First-principles data

With PBEsol + Landauer transport, we obtain for interstitial C at the asymmetric 40.5° grain boundary (5 -14 3)/(-5 -13 6) (Σ23) in bcc Mo (site ranked 78 of 82 from the most stable by a learned potential, 0.66 solute atoms per nm²) (remark: the same calculation in r2SCAN missed its lab check on pure metals' clean boundaries) a solute-induced increase in specific grain boundary resistance of 0.087 fΩ m², a specific resistance (resistance × area) of 0.978 fΩ m², a mean reflection coefficient for electrons arriving from the (5 -14 3) grain of 55.4 %, a mean reflection coefficient for electrons arriving from the (-5 -13 6) grain of 54.9 % and a Landauer conductance per unit area of 0.5635 ×10¹⁵ S/m². With r2SCAN + Landauer transport, we obtain for Zn at the symmetric (11-23)[1-100] tilt GB in Ru (hcp) (substituting for Ru, 3.63 solute atoms per nm²) (remark: this method missed its lab check on pure metals' clean boundaries; may not be converged) a solute-induced increase in specific grain boundary resistance of 0.013 fΩ m², a specific resistance (resistance × area) of 0.663 fΩ m², a mean electron reflectance of 53.6 % and a Landauer conductance per unit area of 0.8082 ×10¹⁵ S/m². Calculations on tantalum incorporated on the nickel sublattice at the Σ5 (310) symmetric tilt grain boundary about [001] in CsCl-type NiAl (1.29 solute atoms per nm²) with PBEsol + Landauer transport (remark: the same calculation in r2SCAN missed its lab check on pure metals' clean boundaries; may not be converged) yield a solute-induced increase in specific grain boundary resistance of 0.39 fΩ m², a specific resistance (resistance × area) of 0.946 fΩ m², a mean electron reflectance of 48.8 % and a Landauer conductance per unit area of 0.5154 ×10¹⁵ S/m². Calculations on the fcc Cu Σ3(111)[1-10] symmetric tilt GB (coherent twin) with O solute (interstitial, 3.01 solute atoms per nm²) with r2SCAN + Landauer transport (remark: this method missed its lab check on pure metals' clean boundaries) yield a solute-induced increase in specific grain boundary resistance of 0.401 fΩ m², a specific resistance (resistance × area) of 0.427 fΩ m², a mean electron reflectance of 32.3 % and a Landauer conductance per unit area of 0.7553 ×10¹⁵ S/m². With LAK + Landauer transport, we obtain for interstitial H at the Σ9(221)[1-10] STGB in CsCl-type RuAl (3.75 solute atoms per nm²) (remark: the same calculation in r2SCAN missed its lab check on pure metals' clean boundaries; may not be converged) a solute-induced increase in specific grain boundary resistance of 0.143 fΩ m², a specific resistance (resistance × area) of 1.04 fΩ m², a mean electron reflectance of 59.0 % and a Landauer conductance per unit area of 0.5650 ×10¹⁵ S/m². With r2SCAN + Landauer transport, we obtain for the L12 Al<sub>3</sub>Sc Σ5 (310)[001] symmetric tilt boundary with P replacing Sc (0.95 solute atoms per nm²) (remark: this method missed its lab check on pure metals' clean boundaries; may not be converged) a solute-induced increase in specific grain boundary resistance of 0.27 fΩ m², a specific resistance (resistance × area) of 2.06 fΩ m², a mean electron reflectance of 54.4 % and a Landauer conductance per unit area of 0.2641 ×10¹⁵ S/m². With r2SCAN + Landauer transport, we obtain for the aluminum-containing Σ = 3 (112)[1-10] symmetrical tilt boundary in face-centred cubic Ir (substituting for Ir, 5.52 solute atoms per nm²) (remark: this method missed its lab check on pure metals' clean boundaries; may not be converged) a solute-induced increase in specific grain boundary resistance of 0.197 fΩ m², a specific resistance (resistance × area) of 0.771 fΩ m², a mean electron reflectance of 60.6 % and a Landauer conductance per unit area of 0.7862 ×10¹⁵ S/m². With LAK + Landauer transport, we obtain for the Si_Ni substitutional defect at the (111) twin boundary of MnP-type NiSi (0.88 solute atoms per nm²) (remark: the same calculation in r2SCAN missed its lab check on pure metals' clean boundaries; may not be converged) a solute-induced increase in specific grain boundary resistance of -0.060 fΩ m², a specific resistance (resistance × area) of 1.57 fΩ m², a mean electron reflectance of 48.8 % and a Landauer conductance per unit area of 0.3107 ×10¹⁵ S/m². With r2SCAN + Landauer transport, we obtain for the fcc Rh Σ3(111)[1-10] symmetric tilt GB (coherent twin) with Si solute (substituting for Rh, 5.33 solute atoms per nm²) (remark: this method missed its lab check on pure metals' clean boundaries; may not be converged) a solute-induced increase in specific grain boundary resistance of 0.3 fΩ m², a specific resistance (resistance × area) of 0.373 fΩ m², a mean electron reflectance of 45.3 % and a Landauer conductance per unit area of 1.213 ×10¹⁵ S/m².